First-principles data

- beta-Si3N4 (0001) surface, 6.0 NH2/nm² + 6.0 NH/nm², reaction N-H* + GaMe3 → N-GaMe2* + CH4 (first ligand exchange), A = 1.50 nm² per surface cell: ωB97M-V//r2SCAN+rVV10 (remark: r2SCAN+rVV10 missed its lab check on barriers) transition-state energy relative to the adsorbed state 1.57 eV, transition state energy with respect to the isolated reactants 0.52 eV, reverse activation energy from the adsorbed products 1.60 eV
- Si-H oxidation step for SiGe in aqueous PAA (peracetic acid) modeled with the Si(GeH3)2(SiH3)-H cluster, single-step oxidation in 1 M etchant, 3 extra water molecules treated explicitly: PBE0-D3(BJ)/SMD//B3LYP-D4 (remark: this method missed its lab check; B3LYP-D4 and ωB97M-V disagree, so the saddle may be misplaced) Δ‡G at 25 °C (greatest increase from the reactants or any preceding local minimum) 108.3 kJ mol⁻¹, log10 of the Eyring rate constant per bond (s⁻¹) at 25 °C and 1 M etchant -6.2
- Mo thermal ALD on Mo(321) with Mo(N(CH3)2)4 as the precursor and H2O as the co-reactant, doses: 10 Pa for 2 s then 100 Pa for 10 s, with 5 s purges: a mean-field microkinetic model on optB88-vdW//rev-vdW-DF2 (worse than guessing on published processes) (remark: this model missed its lab check; every site acts as a step edge in the model; the model has no sink for the precursor's carbon, so any that stays limits growth; saturation is unsure, as dense layers rebuild the surface; no growth of Mo, with solid C favoured; that may be false, as this functional puts deposition too far uphill) net Mo deposition per ALD cycle at 100 °C 0.00 atoms/nm²
- neutral K atom interacting with a second neutral K atom in vacuum, lowest-energy spin-unrestricted solution found: scalar-relativistic r2SCAN twice the total spin projection (2S_z) at 1.5 Å 0.00, twice the total spin projection (2S_z) at 1.6 Å 0.00, twice the total spin projection (2S_z) at 1.8 Å 0.00, twice the total spin projection (2S_z) at 2 Å 0.00, twice the total spin projection (2S_z) at 2.2 Å 0.00, twice the total spin projection (2S_z) at 2.4 Å 0.00
- reaction of [Ga(H2O)6]³⁺ with C5H5N in water to yield [Ga(C5H5N)(H2O)5]³⁺ and H2O, ligand, in any protonation state: pyridine: LC-ωPBE-D3(BJ)/SMD//B3LYP-D4 with no outer waters (remark: the same calculation in ωB97M-V/SMD missed its lab check; the method's mean absolute error on like measurements is 8.8 log units) decadic logarithm of the complexation constant at 25 °C 4.8
- bare W(110), reaction Mo(C6H6)2 → Mo(C6H6)* + C6H6* at a full inhibitor layer of acetic acid (bound by AcOH → C2H3O2* + ½ H2; 7.4 per nm²), 1.48 nm² cell: optB88-vdW//r2SCAN+rVV10 (remark: not checked against measurements; a structure isn't fully relaxed; a surface atom is drawn up, over an unknown barrier; from a constrained structure, not a true saddle; includes a rearrangement of the surface; its electronic state is in doubt; the inhibitors move aside, over an unknown barrier) TS energy relative to separated reactants 8.65 eV, inhibitor-induced shift in transition-state energy (inhibited minus uninhibited surface, each at its best site) 11.43 eV
- a shorted capacitor of wurtzite GaN (0001) between N-ended MoN(0001) electrodes, 8 cation planes thick, NiAs-type MoN strained to fit the film, abrupt single-domain model: r2SCAN+rVV10 (remark: not checked against measurements; an electrode reconstructed; carriers spilled into the film in r2SCAN+rVV10, so barriers and fields reflect a pinned band edge, not the interface) polarization along the film normal for the mid-film geometry at zero electric field, with respect to the layered hexagonal structure 139.2 μC/cm2, dielectric displacement at the film centre 146.1 μC/cm2
- gas-phase dissociative electron attachment e⁻ + BMe2(OH2) → BMe(OH2) + CH3⁻: B2GP-PLYP-D3(BJ)//ωB97X-D3(BJ) (remark: not checked against measurements; a ligand is only loosely held, with no true bond) reaction threshold energy from thermochemistry at 0 K 3.23 eV
- initially bare Ir(111), after adsorbing 11.8 Cl per nm², reaction Cl(g) → Cl(surface), 0.76 nm² cell: r2SCAN+rVV10 (remark: this method missed its lab check; a rebuilt layer, which a real surface needn't reach) mean energy of reaction for building up this coverage from zero -2.81 eV
- amorphous In-Zn-O with In:Zn = 1:5, In atom (neighbours O at 2.09, 2.10, 2.13, 2.15 and 2.32 Å; nearest metal Zn at 2.90 Å; 4.39 Å from the defect) at interstitial H (charge 0; as H on metal; nearest metals Zn at 1.7 Å, Zn at 2.2 Å, Zn at 2.6 Å, In at 2.6 Å and Zn at 2.6 Å): HSE06 on r2SCAN geometries (remark: a learned potential made the glass; this form is never the stable one in HSE06) l = 0 component of the spin population in the atom's PAW augmentation sphere 0.002 electrons, p component of the local spin magnetization in the PAW sphere 0.003 electrons, nd↑ − nd↓ in the atom's PAW sphere 0.001 electrons
- elemental silicon-I, C on a lattice site paired with F in an interstitial position, charge +1, atom: Si with 1 F at 1.74 Å, 1 C at 1.93 Å and 2 Si at 2.38 Å, 1.7 Å from the defect: PBEsol ΔSCF on r2SCAN geometries (remark: such values missed their lab check; one k-point can split like atoms by about 0.3 eV; the frozen core may make Si's shifts 10 to 20% too large) Si 2p BE shift vs. pristine crystal 1.98 eV
- interstitial H near the interface of amorphous Al2O3 on amorphous InGaZnO4, 4.7 Å into the amorphous InGaZnO4 from interface 1, bonded to 1 O at charge +1, bonded to 1 In + 1 Zn at charge -1: r2SCAN (remark: one site in one model; shallow levels aren't counted; includes a wider rearrangement of the stack) charge state stable throughout the band gap of amorphous InGaZnO4 1 e